r²SCAN+rVV10 run on amorphous LaAlO3, one Ne atom, at one cell's bottleneck, in a ring of 2 Al, 2 La and 4 O atoms, centred 1.15 Å from the nearest atom of the undisturbed glass, closest contact Ne to O 2.33 Å, at the transition state (remark: a learned potential made the glass; bonds of the glass change; the top is approximate, as no saddle converged) finished: net charge on the Ne atom by Bader partitioning = -0.07 e, max. glass-atom displacement = 1.22 Å, host strain energy = 0.83 eV
harmonic transition-state theory on RPBE//rev-vdW-DF2 run on reaction Ti(CH3)2Cp2* → Ti(cyclo[CCHCHCHCH])(CH3)2(Cp)* + H* on Si-terminated C54-TiSi2(111) precovered with 3.9 N(CH3)2 per nm², in-plane cell area 1.82 nm² (remark: the surface itself rearranges; the layer rearranges into a higher form than its reference, and a lower one may exist; the search may have missed a lower arrangement of the layer; the barrier may be far too high, as the top wasn't joined to the reactant; no saddle, as the path falls straight to the products; may be too fast, as any rise to the separated fragments isn't counted; the reactant is unbound in this method, so this means little) finished: log10 of the forward rate coefficient in s⁻¹ at 200 °C = -26.9, log10 of the forward rate coefficient in s⁻¹ at 300 °C = -20.1, log10 of the forward rate coefficient in s⁻¹ at 400 °C = -15.3
RPBE on r²SCAN geometries run on Ag on W's site in amorphous W50Si20N30, mean over sites (remark: not checked against measurements; a learned potential made the glass; the glass settled further at some sites) finished: energy of substitution with Ag and W chemical potentials taken from the bulk elements = 1.96 eV
LAK on r²SCAN geometries run on amorphous In-Ga mixed oxide with a molar In-to-Ga ratio of 1:2, In atom (bonded to 6 O; 3.50 Å from the defect) at an O vacancy holding two H (charge +2; as one H on metal and a hydroxyl; the missing O was bonded to 2 Ga; nearest metals Ga at 1.8 Å, Ga at 2.0 Å, Ga at 2.7 Å, In at 3.3 Å and In at 3.5 Å) (remark: such values missed their lab check, which had only other elements; a learned potential made the glass) finished: C_Q (e²qQ/h) of ¹¹⁵In = -119 MHz